When Bi on the Se site (BiSe) (site 1 of 3) in Mo3WSe6Te2 (space group Cm, No. 8) (1 in every 12 substituted) is calculated with HSE (remark: doubtful), the total magnetization of the cell is 0.500 Bohr magnetons and the maximum local spin moment is 0.188 Bohr magnetons.
We ran GGA-PBEsol on N on the O site (N_O) (site 1 of 3) in B-vanadium pentoxide (space group C2/c, No. 15) (3.33% N-doped) (remark: doubtful: the cell isn't fully relaxed) and found that its total magnetization of the cell is 1 Bohr magnetons and its maximum local spin moment is 0.535 Bohr magnetons.
When Cl on the O site (ClO) in Ru2SrO6 (space group P-31m, No. 162) (1 in every 18 substituted) is calculated with LDA, the total magnetization of the cell is 0.934 Bohr magnetons and the maximum local spin moment is 0.350 Bohr magnetons.
When Sn on the In site (SnIn) (site 3 of 5) in ordered InP0.4Sb0.6 (space group Cm, No. 8) (1 in every 15 substituted) is calculated with r²SCAN (remark: doubtful), the total magnetization of the cell is 0.111 Bohr magnetons and the maximum local spin moment is 0.019 Bohr magnetons.
When Cd on the In site (CdIn) in barium indate (Ba2In2O5) (space group P4/mmm, No. 123) (1 in every 8 substituted) is calculated with TASK (remark: doubtful: the moment doesn't fit the electron count, so bands are partly filled on this k-mesh), the total magnetization of the cell is 0.557 Bohr magnetons and the maximum local spin moment is 0.074 Bohr magnetons.
We ran PBE0 on Hf on the In site (HfIn) (site 2 of 2) in Al2In2BAs5 (space group R3m, No. 160) (1 in every 8 substituted) (remark: doubtful) and found that its total magnetization of the cell is 0.500 Bohr magnetons and its maximum local spin moment is 0.217 Bohr magnetons.
When W on the Nb site (WNb) in NbRb2SeCl5 (space group I4mm, No. 107) (1 in every 4 substituted) is calculated with GGA-PBEsol, the total magnetization of the cell is 1 Bohr magnetons and the maximum local spin moment is 0.701 Bohr magnetons.
We ran GGA-PBEsol on a neutral Mg vacancy (VMg) (next to 3 S and 1 Se) in Zn3Mg2S4Se (space group Cm, No. 8) (30 atoms/cell) (remark: doubtful) and found that its total magnetization of the cell is 0.313 Bohr magnetons and its maximum local spin moment is 0.072 Bohr magnetons.
We ran WC on Se on the Cl site (SeCl) (6-fold site) in RbCl2 (space group I4/mmm, No. 139) (1 in every 20 substituted) and found that its total magnetization of the cell is 1 Bohr magnetons and its maximum local spin moment is 0.294 Bohr magnetons.
We ran GGA-PBEsol on a neutral Ge vacancy (VGe) in ScGeNbO6 (space group P4_2nm, No. 102) (36 atoms/cell) (remark: doubtful: the cell isn't fully relaxed) and found that its total magnetization of the cell is 2.89 Bohr magnetons and its maximum local spin moment is 0.570 Bohr magnetons.
When Sc substituting for Ba in Ba2InTaO6 (space group Fm-3m) (1 in 8) is calculated with WC, the total magnetization of the cell is 0.999 Bohr magnetons and the maximum local spin moment is 0.420 Bohr magnetons.
When Zn substituting for Si (site 1 of 2) in FeSi2 (space group Cmce) (1 in 16) is calculated with r²SCAN+rVV10, the total magnetization of the cell is 2 Bohr magnetons and the maximum local spin moment is 1.374 Bohr magnetons.
When vanadium on the Se site (site 1 of 2) in epsilon-indium monoselenide (1 in every 16 substituted) is calculated with rVV10 (remark: doubtful: the moment doesn't fit the electron count, so bands are partly filled on this k-mesh), the total magnetization of the cell is 3.222 Bohr magnetons and the maximum local spin moment is 2.630 Bohr magnetons.
We ran r²SCAN+D3(BJ)-ATM on a neutral F vacancy (Vac_F) in VHfF6 (space group Fm-3m, No. 225) (32 atoms/cell) and found that its total magnetization of the cell is 13 Bohr magnetons and its maximum local spin moment is 2.510 Bohr magnetons.
When O substituting for Cl (site 3 of 3) in TiN3Cl3 (space group P-1) (8.33% O) is calculated with r²SCAN+D3(BJ)-ATM, the total magnetization of the cell is 1 Bohr magnetons and the maximum local spin moment is 0.486 Bohr magnetons.
When Co on the Nb site (CoNb) in lithium niobite (LiNbO2) (space group P6_3/mmc, No. 194) (1 in every 8 substituted) is calculated with LDA+U, the total magnetization of the cell is 3.994 Bohr magnetons and the maximum local spin moment is 2.424 Bohr magnetons.